Computed values

| compound | case | method | remark | result |
|---|---|---|---|---|
| a-SiO<sub>2</sub> slab with 4.1 surface OH per nm² | reaction C8H18O3P* + H2O → OctPO3H2 + OH* at a full inhibitor layer of octylphosphonic acid (bound by OctPO3H2 + OH* → PC8H18O3* + H2O; 4.1 per nm²), supercell area of 1.45 nm² | r²SCAN+rVV10 | one patch of a glass that a learned potential made; the reference surface relaxed to a lower form; the slab has a lower form | O-Si distance of the bond formed in the reaction, in the product geometry 1.65 angstrom |
| a-Si<sub>3</sub>N<sub>4</sub> surface bearing 4.3 NH<sub>2</sub> groups and 4.3 NH groups per nm² | reaction Ru(acac)2(CO)2 → RuC12H14O6* (in which the surface's Si-N bond parts; Ru(acac)2(CO)2 = bis(acetylacetonato)dicarbonylruthenium), supercell area of 2.33 nm² | r²SCAN+rVV10 | its edge-sharing tetrahedra may be unusually reactive; one patch of a glass that a learned potential made; the slab has a lower form | O-Si distance of the bond formed in the reaction, in the product geometry 1.61 angstrom; C-N distance of the bond formed in the reaction, in the product geometry 1.32 angstrom |